When HoOCl (P4/nmm) is measured, the formation enthalpy is -991 kJ/mol (298 K). r2SCAN+rVV10 gives holmium oxychloride [P4/ncc] an E_f of -3.51 eV per atom.

r2SCAN+rVV10 predicts that AuScTe3 [Cm] (nonmagnetic calculation) has an E_f of -0.69 eV per atom.

r2SCAN gives In3O4 [P-3] an E_f of -1.71 eV per atom.

r2SCAN gives CoGa4Al [I4/mcm] an E_f of -0.14 eV per atom.

r2SCAN predicts that Cr2NiIn [C2/m] has an E_f of -0.06 eV per atom.

r2SCAN gives Ba3CaGeN4 [P-1] an E_f of -0.76 eV per atom.

r2SCAN predicts that Co4Sn5 [P-3m1] has an E_f of 0.07 eV per atom.

Measurements on GeS2 (phase not stated) find a formation enthalpy of -0.4332 eV/atom (298 K). HSE06 gives germanium disulfide [P1] an E_f of -0.38 eV per atom.

r2SCAN gives Y2TiFe6Os3B6 [R-3m] an E_f of -0.29 eV per atom.

r2SCAN+rVV10 predicts that IrZnGa [C2/c] has an E_f of -0.40 eV per atom.

r2SCAN+rVV10 gives Tm2GeTe4 [P2/c] an E_f of -1.17 eV per atom.

r2SCAN gives La2MnCo17Ge4Si4 [Fmmm] an E_f of -0.29 eV per atom.

r2SCAN predicts that W2Mo6OsC9 [P-62m] has an E_f of -0.10 eV per atom.

r2SCAN predicts that GaSi3N5 [P63/mmc] has an E_f of -0.81 eV per atom.

r2SCAN predicts that MnPd2Al6 [I4/mmm] has an E_f of -0.39 eV per atom.

r2SCAN gives Hf2Nb2Fe4Ge3Si4 [I4/mmm] an E_f of -0.49 eV per atom.

r2SCAN+U predicts that ZnPdV2O6 [C2/m] has an E_f of -1.93 eV per atom.

r2SCAN predicts that Nb2VN3 [P-6m2] has an E_f of -1.29 eV per atom.

r2SCAN predicts that SrZn2O(TeO3)2 [R32] has an E_f of -1.61 eV per atom.

r2SCAN+rVV10 predicts that B5AsN4 [P1] has an E_f of -1.08 eV per atom.

r2SCAN predicts that ScZr3N5 [P-1] has an E_f of -1.88 eV per atom.

r2SCAN+rVV10 predicts that Mn3SiSe5 [Pmn21] has an E_f of -0.76 eV per atom.

r2SCAN predicts that Sr3Sn3Bi4 [R-3m] (nonmagnetic calculation) has an E_f of -0.38 eV per atom.

HSE06 gives NaBaTaReO6 [P42/mmc] an E_f of -2.43 eV per atom.

r2SCAN predicts that SrFe5P3 [Cmcm] has an E_f of -0.49 eV per atom.

r2SCAN+U gives molybdenum pentoxide [C2/c] an E_f of -1.94 eV per atom.

r2SCAN+U gives CuZnNiO3 [P-1] an E_f of -1.21 eV per atom.

r2SCAN+U gives MgTi5O10 [P21] an E_f of -3.25 eV per atom.

r2SCAN predicts that K3Mg3Mn2Zn7SbP8 [Cm] has an E_f of -0.53 eV per atom.

r2SCAN predicts that BCN [R-3m] has an E_f of -0.91 eV per atom.

r2SCAN+rVV10 gives TiRuS3 [P6322] an E_f of -1.02 eV per atom.

r2SCAN predicts that CsInO2 [R-3m] has an E_f of -1.63 eV per atom.